Calculated properties

Zr3Pt4Sb4(102) surface (I-42m), slab: large by r2SCAN meta-GGA => energy of adsorption of CO (r²SCAN meta-GGA) -1.705 eV
MoRu4Ga3 (I4/mmm), (001) surface, slab: large by r2SCAN meta-GGA => energy of adsorption of CO (r²SCAN meta-GGA) -1.399 eV
Mg2CrIr5B2(100) surface (P4/mbm) by r2SCAN meta-GGA => energy of adsorption of CO (r²SCAN meta-GGA) -2.817 eV
Hf3Ni4Ge4(121) surface (Immm) by r2SCAN meta-GGA => energy of adsorption of CO (r²SCAN meta-GGA) -1.964 eV
Mn2Pd3(105) surface (I4/mmm), slab: large by r2SCAN meta-GGA => energy of adsorption of CO (r²SCAN meta-GGA) -1.25 eV
Zr2CTe(0001) surface (P63/mmc) by r2SCAN meta-GGA => energy of adsorption of CO (r²SCAN meta-GGA) -1.687 eV
Mn2Pd6B(100) surface (P4/mmm) by r2SCAN meta-GGA => energy of adsorption of CO (r²SCAN meta-GGA) -1.04 eV
ZrNb2Al4 (I4/mmm), (101) surface by r2SCAN meta-GGA => energy of adsorption of CO (r²SCAN meta-GGA) -1.848 eV
Mn3Pd7(510) surface (C2/m) by r2SCAN meta-GGA => energy of adsorption of CO (r²SCAN meta-GGA) -2.034 eV
MgRuGa(010) surface (Cmcm) by r2SCAN meta-GGA => energy of adsorption of CO (r²SCAN meta-GGA) -1.43 eV
Ti4As3 (I-43d) by r2SCAN meta-GGA (remark: −2.30 eV on another face) => energy of adsorption of CO (r²SCAN meta-GGA) -2.62 eV
Rh2B (Pnma) by r2SCAN meta-GGA => energy of adsorption of CO (r²SCAN meta-GGA) -2.265 eV
NdNi2Si (Cmcm) by r2SCAN meta-GGA => energy of adsorption of CO (r²SCAN meta-GGA) -2.06 eV, r²SCAN adsorption energy difference ΔE_H − ΔE_CO 1.42 eV
V6AuSi(100) surface (Pm-3) by r2SCAN meta-GGA => energy of adsorption of CO (r²SCAN meta-GGA) -3.14 eV
FeB-type titanium monosilicide(211) surface, slab: large by r2SCAN meta-GGA => energy of adsorption of CO (r²SCAN meta-GGA) -2.03 eV
ScHf2N3(10-12) surface (P-3m1) by r2SCAN meta-GGA => energy of adsorption of CO (r²SCAN meta-GGA) -1.05 eV